We ran r2SCAN ΔSCF on r2SCAN+rVV10 geometries on a surface Ge atom (bonded to 3 Ge, and to Cl of the adsorbate; 0.7 Å below the adsorbate-free surface's top heavy atom) beside intact adsorbed TaCl5 on clean Ge(100)-p(2×2) with buckled dimers (areal coverage of 0.78 per square nanometer) (remark: its lab check passed, but had no case like this; a 3p hole stands in for the 3d one) and found that its core-level Ge 3d5/2 binding energy (from the vacuum level of the adsorbate-free surface, calibrated to one measured line) is 34.18 eV, its core-level Ge 3d5/2 binding-energy shift (relative to the substrate's own line) is 0.38 eV, its initial-state part of the Ge 3d5/2 shift (relative to the substrate's own line) is 0.30 eV and its final-state (screening) part of the Ge 3d5/2 shift (relative to the substrate's own line) is 0.08 eV.